Calculated properties

Crystal  Case  Method  Remark  Core-level C 1s binding-energy shift (relative to C bonded to 3 H and C in gaseous Hf(MeCp)2Me(OMe)) [eV]
hydroxylated monoclinic HfO2(-111), with 2.3 terminal OH and 2.3 bridging OH per nm²  C atom (in C12H14Hf; bonded to 3 H and C; 1.1 Å above the adsorbate-free surface's top heavy atom) of the adsorbed product of the step O-H* + O-Hf(MeCp)2(OMe)* → (O)2Hf(MeCp)2* + MeOH (earlier: Hf(MeCp)2Me(OMe) binds at O-H and loses Me as CH4), coverage 0.76 per nm²  PBEsol ΔSCF on r²SCAN+rVV10 geometries  not checked against measurements; the product may have lower forms  -0.26